First-principles data

Crystal  Symmetry  Case  Functional  Remark  Result
phosphorus at the coincidence-lattice interface of iridium (111) with the nitrogen-terminated (0001) face of WC-type TaN  -  one solute per 1.02 nm² of interface, lattice-matched at 16:13 surface cells with a 13.9° twist, mismatch strain of 2.7% and 2.7% taken up by TaN  DFT (PBEsol)  the same calculation in r2SCAN missed its lab check; an idealized interface, with no sites tried inside the TaN; the fracture surfaces are metastable  Rice-Wang change in work of separation per solute atom, solute on the TaN fracture surface (negative if embrittling) 0.12 eV
bixbyite In₂O₃  Ia-3, cubic  substitutional titanium on the indium site complexed with an oxygen self-interstitial (Ti_{In}–Oᵢ), charge +1, on the In site with 6 O at 2.13 to 2.23 Å, atom: O with 1 O at 1.47 Å, 1 Ti at 1.98 Å and 1 In at 2.18 Å, part of the defect  DFT (r2SCAN)  -  ground-state partial charge on oxygen from Bader analysis -0.64 e; change in O Bader charge relative to the perfect crystal 0.65 e